According to DFT (PBEsol), Sn substituting for Bi in Ni5GaBi (P4/mmm) (1 in 4) has a DOS within ~0.4 eV of E_F of 0.795 states/eV per atom.